According to r2SCAN with HSE06 band edges, substitutional titanium on the niobium site in Ba<sub>2</sub>Nb<sub>2</sub>O<sub>7</sub> (space group Cmc2<sub>1</sub>) (site 4a at 0 0.44 0.99) (remark: further charges may be stable) has a transition level above valence band (+2/-1) of 1.05 eV and a transition level below conduction band (+2/-1) of 3.21 eV.
At the HSE06 hybrid DFT level, a vacancy on the silicon sublattice in AgCuZnSiTe<sub>4</sub> (space group I-4) shows a transition level above valence band (0/-1) of 0.46 eV and a transition level below conduction band (0/-1) of 0.53 eV.
According to DD-RSH-CAM, a native antimony interstitial in antimonselite (Sb<sub>2</sub>Se<sub>3</sub>) (remark: further charges may be stable; The perfect crystal gains by a distortion that a defect or a carrier set off in another calculation, so it is probably unstable at 0 K, and these numbers are for the undistorted form) has a transition level above valence band (+3/+1) of 0.12 eV, a transition level below conduction band (+3/+1) of 0.86 eV, a transition level above valence band (+1/-1) of 0.87 eV and a transition level below conduction band (+1/-1) of 0.11 eV.
According to r2SCAN with HSE06 band edges, substitutional tungsten on the tantalum site in monoclinic RbTaO<sub>3</sub> (space group C2/m) (site 4i at 0.26 0 0.7) has a transition level above valence band (+1/0) of 3.92 eV, a transition level below conduction band (+1/0) of 1.22 eV, a transition level above valence band (0/-1) of 4.77 eV and a transition level below conduction band (0/-1) of 0.36 eV.
At the r2SCAN with HSE06 band edges level, Y on Ba's site in BaY4Si5O17 (space group P21/m) shows a transition level above valence band (0/-1) of 6.23 eV and a transition level below conduction band (0/-1) of 0.41 eV.
At the DD-RSH-CAM level, substitutional carbon on the bismuth site in Ba<sub>2</sub>MgBiSb (space group Cmc2<sub>1</sub>) shows a transition level above valence band (+1/0) of 0.10 eV, a transition level below conduction band (+1/0) of 1.15 eV, a transition level above valence band (0/-1) of 0.81 eV and a transition level below conduction band (0/-1) of 0.44 eV.
According to r2SCAN with HSE06 band edges, a vacancy on the vanadium sublattice in Ba<sub>3</sub>V<sub>2</sub>O<sub>8</sub> (space group R-3m) has a transition level above valence band (-1/-2) of 3.44 eV, a transition level below conduction band (-1/-2) of 1.94 eV, a transition level above valence band (-3/-5) of 3.85 eV and a transition level below conduction band (-3/-5) of 1.53 eV.
According to HSE06 hybrid DFT, substitutional cerium on the zinc site in ZnWN<sub>2</sub> (space group P6<sub>3</sub>/mmc) (remark: further charges may be stable) has a transition level above valence band (+2/+1) of 0.24 eV and a transition level below conduction band (+2/+1) of 0.72 eV.
At the r2SCAN with HSE06 band edges level, O on F's site in CsBF4 (space group Pnma) (site 4c at 0.12 0.25 0.56) shows a transition level above valence band (+2/+1) of 0.76 eV.
At the r2SCAN with HSE06 band edges level, La on Ba's site in BaV8O21 (space group P-1) (remark: further charges may be stable) shows a transition level above valence band (+1/0) of 2.37 eV and a transition level below conduction band (+1/0) of 0.05 eV.
According to HSE06 hybrid DFT, a vacancy on the germanium sublattice in SrMgGe (space group Pnma) (remark: further charges may be stable) has a transition level above valence band (+2/+1) of 0.14 eV and a transition level below conduction band (+2/+1) of 0.26 eV.
According to r2SCAN with HSE06 band edges, a niobium-on-aluminum antisite in monoclinic AlNbO<sub>4</sub> (space group C2/m) has a transition level above valence band (+2/+1) of 3.51 eV, a transition level below conduction band (+2/+1) of 1.16 eV, a transition level above valence band (+1/0) of 3.81 eV, a transition level below conduction band (+1/0) of 0.87 eV, a transition level above valence band (0/-1) of 4.11 eV and a transition level below conduction band (0/-1) of 0.56 eV.
According to r2SCAN with HSE06 band edges, substitutional chlorine on the oxygen site in CuNbO<sub>3</sub> (space group P2<sub>1</sub>/c) (site 4e at 0.25 0.62 0.01) (remark: further charges may be stable) has a transition level above valence band (+1/0) of 1.81 eV and a transition level below conduction band (+1/0) of 0.01 eV.
At the r2SCAN with HSE06 band edges level, Bi on Ta's site in BiTaO4 (space group Pnna) (remark: further charges may be stable) shows a transition level above valence band (+2/0) of 0.33 eV.
At the HSE06 hybrid DFT level, As vacancy in Be2GeSiAs4 (space group I-4) shows a transition level above valence band (+1/0) of 0.33 eV, a transition level below conduction band (+1/0) of 0.93 eV, a transition level above valence band (0/-1) of 0.88 eV and a transition level below conduction band (0/-1) of 0.38 eV.
At the HSE06 hybrid DFT level, interstitial F in TbSF (space group P4/nmm) (remark: 4f levels left out) shows a transition level above valence band (+1/-1) of 1.52 eV and a transition level below conduction band (+1/-1) of 0.66 eV.
According to HSE06 hybrid DFT, Se on P's site in skutterudite IrP3 (space group Im-3) has a transition level above valence band (+1/0) of 0.14 eV, a transition level below conduction band (+1/0) of 0.58 eV, a transition level above valence band (0/-1) of 0.15 eV and a transition level below conduction band (0/-1) of 0.57 eV.
According to HSE06 hybrid DFT, substitutional antimony on the tin site in stannite Cu<sub>2</sub>CdSnS<sub>4</sub> (space group I-42m) has a transition level above valence band (+1/0) of 0.79 eV, a transition level below conduction band (+1/0) of 0.42 eV, a transition level above valence band (0/-1) of 1.21 eV and a transition level below conduction band (0/-1) of 0.00 eV.
At the r2SCAN with HSE06 band edges level, substitutional iron on the indium site in beta-In<sub>2</sub>S<sub>3</sub> (site 16h at 0 0.02 0.67) shows a transition level above valence band (0/-1) of 1.54 eV and a transition level below conduction band (0/-1) of 0.32 eV.
According to r2SCAN with HSE06 band edges, substitutional niobium on the silicon site in BaSi(PO<sub>4</sub>)<sub>2</sub> (space group C2/m) has a transition level above valence band (-2/-3) of 6.88 eV and a transition level below conduction band (-2/-3) of 0.52 eV.
At the HSE06 hybrid DFT level, a vacancy on the lutetium sublattice in fergusonite LuNbO<sub>4</sub> (space group C2/c) shows a transition level above valence band (+3/+2) of 0.34 eV and a transition level below conduction band (+3/+2) of 4.88 eV.
At the r2SCAN with HSE06 band edges level, N on O's site in As2O5 (space group P41212) (site 8b at 0.02 0.76 0.67) shows a transition level above valence band (0/-1) of 2.33 eV and a transition level below conduction band (0/-1) of 1.35 eV.
According to HSE06 hybrid DFT, a tellurium-on-antimony antisite in Sb<sub>2</sub>Te<sub>3</sub> (space group C2/m) (site 4i at 0.24 0 0.68) (remark: further charges may be stable) has a transition level above valence band (+1/-1) of 0.43 eV and a transition level below conduction band (+1/-1) of 0.08 eV.
At the DD-RSH-CAM level, a native oxygen interstitial in Y<sub>2</sub>(CO<sub>3</sub>)<sub>3</sub> (space group I2<sub>1</sub>3) shows a transition level above valence band (-1/-2) of 6.38 eV and a transition level below conduction band (-1/-2) of 4.07 eV.
At the HSE06 hybrid DFT level, a copper-on-palladium antisite in BiCuPdSe<sub>3</sub> (space group P2<sub>1</sub>2<sub>1</sub>2<sub>1</sub>) shows a transition level above valence band (+1/0) of 0.35 eV, a transition level below conduction band (+1/0) of 0.65 eV, a transition level above valence band (0/-1) of 0.84 eV and a transition level below conduction band (0/-1) of 0.16 eV.
According to HSE06 hybrid DFT, interstitial P in Ca4GeP4 (space group P42/nmc) has a transition level above valence band (+1/0) of 0.78 eV and a transition level below conduction band (+1/0) of 0.03 eV.
At the HSE06 hybrid DFT level, interstitial Se in SiAs4Se8 (space group F-43m) (remark: further charges may be stable) shows a transition level above valence band (+4/+2) of 0.03 eV, a transition level below conduction band (+4/+2) of 1.00 eV, a transition level above valence band (+2/0) of 0.34 eV and a transition level below conduction band (+2/0) of 0.69 eV.
According to HSE06 hybrid DFT, hydrogen in an interstitial position in orthorhombic BaZn<sub>2</sub>As<sub>2</sub> has a transition level above valence band (+1/-1) of 0.28 eV and a transition level below conduction band (+1/-1) of 0.50 eV.
At the r2SCAN with HSE06 band edges level, substitutional chlorine on the oxygen site in Ba<sub>2</sub>In<sub>2</sub>O<sub>5</sub> (space group Ima2) (site 8c at 0.14 0.05 0.47) shows a transition level above valence band (+1/0) of 2.17 eV, a transition level below conduction band (+1/0) of 0.02 eV, a transition level above valence band (0/-1) of 2.17 eV and a transition level below conduction band (0/-1) of 0.01 eV.
According to DD-RSH-CAM, P vacancy in BaCaMgSbP (space group Cmc21) has a transition level above valence band (+2/+1) of 0.26 eV, a transition level below conduction band (+2/+1) of 1.17 eV, a transition level above valence band (+1/0) of 1.19 eV and a transition level below conduction band (+1/0) of 0.23 eV.
According to PBE0, substitutional magnesium on the aluminum site in rhombohedral LaAlO<sub>3</sub> (space group R-3c) has a transition level above valence band (+2/+1) of 0.50 eV, a transition level above valence band (+1/0) of 0.58 eV and a transition level above valence band (0/-1) of 0.67 eV.
According to HSE06 hybrid DFT, Fe on Mg's site in BaMgF4 (space group Cmc21) has a transition level above valence band (+2/+1) of 0.35 eV, a transition level below conduction band (+2/+1) of 8.97 eV, a transition level above valence band (+1/0) of 4.59 eV, a transition level below conduction band (+1/0) of 4.72 eV, a transition level above valence band (0/-1) of 8.49 eV and a transition level below conduction band (0/-1) of 0.82 eV.